## Sc2GeO5 (C2/c, No. 15)
r2SCAN results
modulus of rigidity: 58.0 GPa
E: 151 GPa
Poisson's coefficient ν: 0.30
density: 4.04 g/cm^3
incompressibility K: 125 GPa
elastic anisotropy index Aᵁ: 0.51

## EuHgSn (P63mc, No. 186)
r2SCAN results
modulus of rigidity: 29.0 GPa
E: 72.4 GPa
Poisson's coefficient ν: 0.25
density: 9.43 g/cm^3
incompressibility K: 45.7 GPa
elastic anisotropy index Aᵁ: 0.47